slab model of the monoclinic HfO₂ (100) surface (P21/c, free-standing, 4 cation layers), adsorbate-free; r2SCAN+rVV10 (remark: not checked against measurements); vertical distance from cation layer 1 to cation layer 2, counted from the surface and averaged over the upper and lower faces: 2.184 angstrom; vertical distance from cation layer 2 to cation layer 3, counted from the surface and averaged over the upper and lower faces: 2.790 angstrom
vacuum-separated Hf₀.₅Zr₀.₅O₂ (111) slab containing 5 cation planes and constructed from the non-centrosymmetric orthorhombic structure (space group Pca2_1), polar axis c, Hf and Zr in alternate planes, with 1 × (O²⁻ added on the positive face and O²⁻ taken off on the negative face) per 45 Å² cell; r2SCAN+rVV10 (remark: not checked against measurements; it may have no barrier to the lower form; only metastable); vertical distance from cation layer 1 to cation layer 2, counted from the surface with positive bound charge: 2.986 angstrom; vertical distance from cation layer 2 to cation layer 3, counted from the surface with positive bound charge: 2.924 angstrom; vertical distance from cation layer 3 to cation layer 4, counted from the surface with positive bound charge: 2.961 angstrom; vertical distance from cation layer 4 to cation layer 5, counted from the surface with positive bound charge: 2.940 angstrom
a free-standing (111) film of 5 cation layers cut from polar orthorhombic (Pca21) ZrO2, polar axis c, with 1 × (Cl⁻ added on the positive face and H⁺ added on the negative face) per 46 Å² cell; r2SCAN+rVV10 (remark: not checked against measurements); vertical distance from cation layer 1 to cation layer 2, counted from the surface with positive bound charge: 2.968 angstrom; vertical distance from cation layer 2 to cation layer 3, counted from the surface with positive bound charge: 2.960 angstrom; vertical distance from cation layer 3 to cation layer 4, counted from the surface with positive bound charge: 2.969 angstrom; vertical distance from cation layer 4 to cation layer 5, counted from the surface with positive bound charge: 2.954 angstrom